1. CdHgZnTe3 (11-20) surface (P3m1), 4.5 Å slab: DFT-r2SCAN electron affinity (EA) 3.40 eV
2. Cu2MnSiS4 (I-42m), (100) surface, 13.2 Å film: DFT-HSE06 electron affinity (EA) 6.02 eV
3. YBO2Se (100) surface (Cmc21), 11.2 Å slab: TASK electron affinity (EA) 1.25 eV
4. CdZn2SeTe2 (I-4m2), (100) surface, 6.4 Å film: HSEsol electron affinity (EA) 3.67 eV
5. ScBi2SbSe6 (Cm), two-dimensional crystal, 2 monolayers: rVV10 (remark: doubtful) electron affinity (EA) 5.48 eV
6. Sb2Te3, sheet: DFT-r2SCAN electron affinity (EA) 4.23 eV
7. ordered Hf0.5Ti0.5PtSe4 (C2), two-dimensional crystal, 1-layer-thick film: rVV10 (remark: doubtful: the result may have an error that comes from the set-up or the analysis) electron affinity (EA) 4.78 eV
8. CuIrS2, (11-20) slab, ~14 Å thick, indexed on the ordered crystal's axes: optPBE-vdW electron affinity (EA) 5.15 eV
9. CdInAsS (R3m), (11-20) surface, 6.3 Å film: EV93 electron affinity (EA) 3.58 eV
10. RhPSe (P213), (110) surface, 8.2 Å film: MGGAC electron affinity (EA) 4.66 eV
11. Ge2Si (P-3m1), (10-10) surface, 13.7 Å film, hydrogen-capped: DFT-r2SCAN electron affinity (EA) 3.52 eV
12. Cs2ScCoBr6 (10-10) surface (P-3m1), 19.7 Å slab: DFT-PBEsol electron affinity (EA) 2.43 eV
13. AlBP2 (100) surface (Pmn21), 5.2 Å slab: r2SCAN+D3(BJ) electron affinity (EA) 4.81 eV
14. Zr2Pt2AlBi (I-42d), (110) surface, 4.5 Å film: HISS+SOC electron affinity (EA) 3.84 eV
15. GeO (Pmn21), two-dimensional crystal, 1-layer-thick film: TASK electron affinity (EA) 2.34 eV
16. In2BSb3 (100) surface (I-4m2), 4.2 Å slab: HSEsol electron affinity (EA) 4.00 eV
17. BaMgAsF, (100) slab, about 11 Å thick, orientation given in the ordered crystal's axes, with bismuth in place of the outermost arsenic: HLE16 electron affinity (EA) 2.77 eV
18. BaO6Br2 (110) surface (C2/c), 12.3 Å slab: r2SCAN+rVV10 electron affinity (EA) 2.12 eV
19. Y2LuScO6 (010) surface (P21/c), 5.5 Å slab: HISS electron affinity (EA) 1.96 eV
20. K3NbSe2Te2 (110) surface (Fmm2), 20.2 Å slab: DFT-HSE06 electron affinity (EA) 3.53 eV
21. ZrTi2Sn2S10, two-dimensional crystal: DFT-HSE06 electron affinity (EA) 5.66 eV
22. ordered HgS0.4Se0.4Te0.2 (100) surface (I-4m2), 6.5 Å slab: DFT-HSE06 electron affinity (EA) 4.34 eV
23. USb2O6 (C2/m), two-dimensional crystal, 1-layer-thick film: rVV10 electron affinity (EA) 4.33 eV
24. RbO2 (C2/c), (010) surface, 4.5 Å film: DFT-HSE06 (remark: doubtful) electron affinity (EA) 3.42 eV